[r2SCAN with HSE06 band edges] alpha-PbO2-type MgF2, F vacancy: unpaired electrons (charge +1) = 0.00, unpaired electrons (charge 0) = 1, unpaired electrons (charge -1) = 0.00
[r2SCAN+rVV10 with HSE06 band edges] La3CuSnSe7 [P6_3], Cu vacancy (remark: further charges may be stable): unpaired electrons (charge 0) = 1, unpaired electrons (charge -1) = 0.00